[r2SCAN+rVV10] Pb2Re(CN)5 [Imm2]: formation energy per atom = 0.27 eV/atom
[r²SCAN] rhombohedral La8Pt7 [R-3], without spin polarization: formation energy per atom = -1.15 eV/atom
[r²SCAN] Li2CuSb [F-43m]: formation energy per atom = -0.48 eV/atom
[r²SCAN] cubic LiMgZnGa [F-43m]: formation energy per atom = -0.18 eV/atom
[r²SCAN] hexagonal NaLiTe [P6_3mc]: formation energy per atom = -1.14 eV/atom
[r²SCAN] monoclinic CsNa2LuF6 [P2_1]: formation energy per atom = -3.51 eV/atom
[r2SCAN+rVV10] KSb2 [C2/m]: formation energy per atom = -0.39 eV/atom
[r2SCAN+rVV10] orthorhombic Ra2SrCl6 [Immm]: formation energy per atom = -2.93 eV/atom
[r²SCAN] Ti2Ru [I4/mmm]: formation energy per atom = -0.56 eV/atom
[r²SCAN] tetragonal LaBeSi [I4_1md]: formation energy per atom = -0.57 eV/atom
[r²SCAN] tetragonal ThIr2Zn2 [I4/mmm]: formation energy per atom = -0.58 eV/atom
[r2SCAN+rVV10] monoclinic RhReAs2Te2 [P2_1]: formation energy per atom = -0.33 eV/atom
[r²SCAN] rhombohedral KNb2B2O2 [R-3m]: formation energy per atom = -1.63 eV/atom
[r2SCAN+rVV10] monoclinic GeP2Br2 [P2_1]: formation energy per atom = -0.31 eV/atom
[r²SCAN] orthorhombic V2N [Pnnm]: formation energy per atom = -1.08 eV/atom; vs lab value: V2N (P-31m): formation enthalpy = -264.5 kJ/mol, or -0.9138 eV/atom (298 K)
[r²SCAN] monoclinic Sr2HgMoO6 [C2/m]: formation energy per atom = -2.27 eV/atom
[r²SCAN] orthorhombic Nb3Re3Si2B [Fmmm]: formation energy per atom = -0.38 eV/atom
[HSE06] tetragonal Bi4SiO4(CO3)4 [I-42d]: formation energy per atom = -1.47 eV/atom
[r²SCAN] tetragonal CdTiS3 [I-42d]: formation energy per atom = -1.07 eV/atom
[r2SCAN+U] orthorhombic Li2VO3 [Cmcm]: formation energy per atom = -2.46 eV/atom
[r²SCAN] Li3GaGeO5 [Pna21]: formation energy per atom = -2.17 eV/atom
[r²SCAN] tetragonal Zr4RuOs3 [I4/mmm]: formation energy per atom = -0.65 eV/atom
[r²SCAN] orthorhombic GeP2 [Cmc2_1]: formation energy per atom = -0.01 eV/atom
[r2SCAN+rVV10] orthorhombic KSrNi4As4 [Cmmm]: formation energy per atom = -0.57 eV/atom